Computed values

Q: What does transition-state theory on ωB97M-V//r²SCAN+rVV10 give for the reaction MoOCl3* + H2 → MoHOCl2* + HCl on methyl-terminated amorphous SiO₂ (model SiOCH, 2.8 Si-CH₃ nm⁻² and 1.4 OH nm⁻²) with MoOCl₄ chemisorbed via O-H* + MoOCl₄ → O-MoOCl₃* + HCl (supercell area 1.45 nm², p_gas = 10 Pa) (remark: not checked against measurements; one patch of a glass that a learned potential made; the reference surface relaxed to a lower form; the slab may have a lower form)?
A: The Arrhenius activation energy of the reaction from the adsorbed state (250 °C) is 1.27 eV, the log10 of the rate constant of the reaction from the adsorbed state in s⁻¹ (250 °C) is -2.3, the log10 of the reverse rate constant in s⁻¹ (250 °C) is 2.9, the Arrhenius activation energy of desorption of the gaseous product (250 °C) is 0.14 eV, the log10 of the rate constant of desorption of the gaseous product in s⁻¹ (250 °C) is 12.8 and the log10 of the reaction probability per collision (250 °C) is -14.8.